Computed values

## tetragonal As<sub>4</sub>CdIn<sub>2</sub>Si (I-42m, #121)
r²SCAN + SOC results
valence-band Δ<sub>SO</sub>: 0.31 eV
valence-band spin splitting: 2 meV
spin-splitting parameter α of the valence band: 0.21 eV Å
spin-splitting energy ΔE (CB): 0.00 meV

## hexagonal Al<sub>3</sub>MnNb<sub>2</sub> (P6<sub>3</sub>/mmc, #194)
r2SCAN results
magnitude of C<sub>Q</sub>(Mn): 13.6 MHz
highest nuclear quadrupole resonance frequency of manganese: 4.06 MHz
aluminum electric field gradient (V<sub>zz</sub>): -1.27 ×10²¹ V/m²
aluminum electric field gradient (EFG) asymmetry parameter: 0.34
magnitude of C<sub>Q</sub>(Al): 4.51 MHz
highest nuclear quadrupole resonance frequency of aluminum: 1.32 MHz

## monoclinic C<sub>3</sub>In<sub>3</sub>Nb<sub>4</sub>Sc<sub>2</sub> (C2/c, #15)
r2SCAN results
plasma frequency ω<sub>p</sub>: 2.27 eV
rms Fermi velocity ⟨v_F²⟩^(1/2): 2.68 ×10⁵ m/s
electrical resistivity times electron MFP: 27.9 ×10⁻¹⁶ Ω m²
lowest Drude plasma frequency: 1.81 eV
maximum plasma energy ħω_p: 2.54 eV
product of bulk resistivity and mean free path (ρ<sub>0λ</sub>) along the optimal axis: 22.9 ×10⁻¹⁶ Ω m²

## orthorhombic O<sub>8</sub>W<sub>2</sub>Zr (Pmn2<sub>1</sub>, #31)
r2SCAN results
a-axis electron effective mass: 0.65 mₑ
effective electron mass in the c direction: 0.88 mₑ
conduction-band effective mass along b: 1.4 mₑ